Computed values

## Eu2TiO5 (space group Pnma)
r²SCAN results
5d-projected electron count per Eu site in the occupied bands: 1.1
centroid of the occupied Eu 5d PDOS (E_VBM = 0): -3.15 eV
4f-projected electron count per Eu site in the occupied bands: 6.2
centroid of the occupied Eu 4f PDOS (E_VBM = 0): -1.08 eV
3d-projected electron count per Ti site in the occupied bands: 2.0
centroid of the occupied Ti 3d PDOS (E_VBM = 0): -3.70 eV

## Hf3ZnAl3 (space group C2/m)
r²SCAN results
5d-projected electron count per Hf site in the occupied bands: 3.2
EF-referenced center of mass of the occupied Hf 5d partial DOS: -1.83 eV
3d-projected electron count per Zn site in the occupied bands: 9.9
EF-referenced center of mass of the occupied Zn 3d partial DOS: -7.78 eV
3p-projected electron count per Al site in the occupied bands: 2.4
EF-referenced center of mass of the occupied Al 3p partial DOS: -3.07 eV

## NiV2S4 (space group Fd-3m)
r²SCAN results
3d-projected electron count per Ni site in the occupied bands: 8.6
EF-referenced center of mass of the occupied Ni 3d partial DOS: -2.08 eV
3d-projected electron count per V site in the occupied bands: 3.7
EF-referenced center of mass of the occupied V 3d partial DOS: -2.32 eV
3p-projected electron count per S site in the occupied bands: 4.7
EF-referenced center of mass of the occupied S 3p partial DOS: -3.96 eV

## Ca2Cu4GaSn3 (space group P-4m2)
r²SCAN results
5s-projected electron count per Sn site in the occupied bands: 1.6
EF-referenced center of mass of the occupied Sn 5s partial DOS: -7.60 eV
5p-projected electron count per Sn site in the occupied bands: 3.5
EF-referenced center of mass of the occupied Sn 5p partial DOS: -2.73 eV

## C10H8Cl2N2S2Sn (space group C2/c)
r2SCAN+rVV10 results
5p-projected electron count per Sn site in the occupied bands: 1.3
centroid of the occupied Sn 5p PDOS (E_VBM = 0): -4.02 eV
2p-projected electron count per C site in the occupied bands: 2.7
centroid of the occupied C 2p PDOS (E_VBM = 0): -5.20 eV
3p-projected electron count per S site in the occupied bands: 4.3
centroid of the occupied S 3p PDOS (E_VBM = 0): -2.24 eV

## RbNa2NbBr8 (space group P-1)
r2SCAN+rVV10 results
4p-projected electron count per Rb site in the occupied bands: 6.0
centroid of the occupied Rb 4p PDOS (E_VBM = 0): -9.58 eV
4d-projected electron count per Nb site in the occupied bands: 3.6
4p-projected electron count per Br site in the occupied bands: 5.4
centroid of the occupied Br 4p PDOS (E_VBM = 0): -1.92 eV

## Ac2AlRhO6 (space group Fm-3m)
r²SCAN results
3p-projected electron count per Al site in the occupied bands: 0.6
centroid of the occupied Al 3p PDOS (E_VBM = 0): -5.52 eV
4d-projected electron count per Rh site in the occupied bands: 7.2
centroid of the occupied Rh 4d PDOS (E_VBM = 0): -2.65 eV
6d-projected electron count per Ac site in the occupied bands: 1.0
centroid of the occupied Ac 6d PDOS (E_VBM = 0): -4.05 eV

## Ca2Pt4AgSb3 (space group P-4m2)
r²SCAN results
5d-projected electron count per Pt site in the occupied bands: 9.2
EF-referenced center of mass of the occupied Pt 5d partial DOS: -3.49 eV
4d-projected electron count per Ag site in the occupied bands: 9.9
EF-referenced center of mass of the occupied Ag 4d partial DOS: -4.73 eV
5s-projected electron count per Sb site in the occupied bands: 1.7
EF-referenced center of mass of the occupied Sb 5s partial DOS: -10.30 eV